At the DFT (PBE) level, a silicon atom occupying a phosphorus lattice site (Si_P) (next to 1 P) in CuPt-ordered InGaP₂ in R3m (on 1 of 14 sublattice sites) (remark: doubtful: it includes the strain energy of another functional's geometry) shows a substitutional energy of 1.16 eV.